Fr5Br4I in Immm, (100) surface, 5.2 Å film / PET-MAD-S 1.6+D3(BJ) (machine-learned potential) / specific surface energy 0.19 J/m2
monoclinic HfZrGa2 in C2, neutral Ga vacancy defect (VGa) (next to 2 Ga, 5 Hf and 2 Zr), supercell size: 32 atoms / DFT-r2SCAN / mean outward displacement of first-shell atoms from the defect site -0.025 Å / greatest distance moved by any host atom 0.073 Å
Nb6VPd in I4/mmm, (100) surface, 4.6 Å film / DFT-PBEsol / work function φ 4.36 eV
orthorhombic Zr4Zn2ON in Amm2 / DFT-PBEsol / polycrystalline longitudinal elastic wave velocity vl 6.055 km s⁻¹ / transverse elastic wave velocity in the polycrystal 3.402 km s⁻¹ / Debye temperature from elastic constants 455.9 K
cubic HfWZn4 in F-43m, neutral Hf on the Zn site (HfZn), supercell size: 24 atoms / WC / average DOS within approximately ±0.4 eV of the Fermi level 0.597 states/eV per atom
WAlO4 in Cmmm, (100) surface, 15.9 Å film / WC / work function φ 6.95 eV
MgV2O2F8, neutral F vacancy defect (Va_{F}) (site 2 of 3) in a sheet, supercell size: 26 atoms / DFT-r2SCAN / z_max − z_min of the atomic positions 6.254 Å / mean outward displacement of first-shell atoms from the defect site 0.092 Å / greatest distance moved by any host atom 1.022 Å
trigonal Nb4W3C3N4 in P3m1 / DFT-PBEsol / formation enthalpy -0.74 eV per atom
chalcopyrite zinc silicon diphosphide in I-42d, Pt atom occupying a Zn lattice site (PtZn), 12.5% Pt-doped / DFT-PBEsol / lattice parameter a 5.346 Å / cell length c 10.48 Å / mean dopant–neighbour distance over the 4 closest atoms 2.317 Å / per-atom volume change ΔV/V0 -0.185 %
hexagonal CrRh5 (10-10) surface in P-62m, 8.0 Å thick film / HSE12s (remark: doubtful: it includes the strain energy of another functional's geometry) / specific surface energy 2.43 J/m2
hexagonal Hf5CuSb3 in P63/mcm, neutral Hf on the Sb site (HfSb), supercell size: 36 atoms / DFT-HSE06 / average DOS within approximately ±0.4 eV of the Fermi level 0.481 states/eV per atom
trigonal La3Pd2NiSn3 in P31m, Ga atom occupying a Sn lattice site (GaSn), 1 of 9 replaced / HISS / average DOS within approximately ±0.4 eV of the Fermi level 0.263 states/eV per atom
chalcopyrite copper aluminum sulfide / DFT-HSE06 / computed largest eigenvalue gap in the neighborhood of the Fermi level 3.172 eV / computed E_LUMO − E_HOMO 3.172 eV; vs measured: band gap 3.5 eV (chalcopyrite, direct)
monoclinic Mg2Cd4SSe5 in Pm / DFT-r2SCAN / computed largest eigenvalue gap in the neighborhood of the Fermi level 1.633 eV / computed E_LUMO − E_HOMO 1.633 eV
monoclinic KInGe2O6 (0 0 1) surface in C2/c, 5.4 Å thick film / DFT-PBEsol / E_vac − E_VBM 6.00 eV
wolframite-type scandium orthoniobate in P2/c, Gd atom occupying a Sc lattice site (GdSc), 1 of 4 replaced / DFT-r2SCAN / total magnetization of the cell 7 μ_B / largest atomic spin magnetic moment 6.815 μ_B
orthorhombic titanium monosilicide (0 1 0) surface in Cmcm, 14.0 Å thick film / DFT-HSE06 / computed band gap 0.00 eV; vs measured: bulk TiSi (Pnma): band gap 0 eV (metallic, no gap)
V2Nb3Ta2C7 in R3m, Ge substituting for C (site 6 of 7), 14.3% Ge / DFT (LDA) / average DOS within approximately ±0.4 eV of the Fermi level 0.469 states/eV per atom
cubic MgTiAuAg (1 1 0) surface in F-43m, 6.8 Å thick film / r²SCAN+rVV10 / work function φ 4.15 eV
cubic perovskite strontium metasilicate, Se atom occupying an O lattice site (SeO), 1 of 24 replaced / r²SCAN+D3(BJ) / computed largest eigenvalue gap in the neighborhood of the Fermi level 2.886 eV / computed E_LUMO − E_HOMO 2.886 eV
L12 VCo3 (1 1 1) surface, 4.0 Å thick film / DFT-r2SCAN (remark: doubtful) / specific surface energy 2.21 J/m2
kagome potassium vanadium antimonide, In atom occupying a Sb lattice site (In_{Sb}) (3-fold site), 1 of 15 replaced / DFT-r2SCAN / average DOS within approximately ±0.4 eV of the Fermi level 0.549 states/eV per atom
Ta4VGe3 in I4/mcm / PET-OMAD-S (machine-learned potential) / formation enthalpy -0.44 eV per atom
Li2PtAl in F-43m, neutral Li-on-Al antisite, 64-atom cell / DFT-PBEsol (remark: doubtful) / average DOS within approximately ±0.4 eV of the Fermi level 0.341 states/eV per atom